Calculated properties

HSE12s gives the (010) surface of AgCdInSe3 (Cm) (10.7 Å film) an E$_{vac}$ − E$_{CBM}$ of 4.29 eV.
vdW-DF-cx gives the (110) surface of BaI2O6 (C2/c) (12.3 Å film) an E$_{vac}$ − E$_{CBM}$ of 2.62 eV.
DFT-HSE06 gives a (0 1 0)-oriented AgTlS surface (Pnma) (6.5 Å slab) an E$_{vac}$ − E$_{CBM}$ of 3.68 eV.
DFT-PBEsol predicts that a (10-10)-oriented NaN$_{3}$ surface (R-3m) (7.4 Å slab) has an E$_{vac}$ − E$_{CBM}$ of 2.56 eV.
DFT-r2SCAN gives an atomically thin sheet of W$_{2}$Mo$_{3}$S$_{9}$Se (Cm) (N = 2 layers) (remark: doubtful) an E$_{vac}$ − E$_{CBM}$ of 4.08 eV.
HISS gives a (001)-oriented film of GeO$_{2}$ (film thickness ~10 Å) an E$_{vac}$ − E$_{CBM}$ of 5.04 eV.
HISS+SOC gives a (1 1 0)-oriented ZrAuGa surface (F-43m) (8.8 Å slab) an E$_{vac}$ − E$_{CBM}$ of 3.99 eV.
r²SCAN+D3(BJ) predicts that the (110) surface of Ti2Pd2GaBi (I-42d) (8.6 Å film) has an E$_{vac}$ − E$_{CBM}$ of 4.05 eV.
HISS predicts that a (11-20)-oriented ZnSe surface (R3m) (6.0 Å slab) has an E$_{vac}$ − E$_{CBM}$ of 3.23 eV. Measurements on ZnSe (cubic, F-43m) find an electron affinity of 4.09 eV.
r²SCAN+D3(BJ)-ATM gives a (1 0 0)-oriented AlZrTaO$_{6}$ surface (P4$_{2}$nm) (7.0 Å slab) an E$_{vac}$ − E$_{CBM}$ of 4.31 eV.
DFT-PBEsol gives a (010)-oriented film of BaMgF$_{4}$ (film thickness ~7 Å) an E$_{vac}$ − E$_{CBM}$ of 1.60 eV.
DFT-r2SCAN gives a (1 1 0)-oriented Zn$_{2}$OS surface (I-42d) (8.7 Å slab) an E$_{vac}$ − E$_{CBM}$ of 4.03 eV.
mTASK predicts that a (1 0 0)-oriented ordered AgCl$_{0.5}$Br$_{0.5}$ surface (Fmm2) (5.6 Å slab) has an E$_{vac}$ − E$_{CBM}$ of 2.39 eV.
DFT-r2SCAN predicts that a (1 0 0)-oriented AlSiP$_{3}$ surface (Pnma) (5.9 Å slab) (remark: doubtful: the cells may differ in a second way, such as a distortion that only some of them made, so their differences needn't come from the stated change) has an E$_{vac}$ − E$_{CBM}$ of 3.96 eV.
DFT-r2SCAN gives a (0 1 0)-oriented LiP surface (P2$_{1}$/c) (4.9 Å slab) an E$_{vac}$ − E$_{CBM}$ of 4.06 eV.
DFT-HSE06 gives a (0001) slab of cesium hexachlorocerate(IV) (P-3m1, no. 164) (6.0 Å thick film) an E$_{vac}$ − E$_{CBM}$ of 4.38 eV.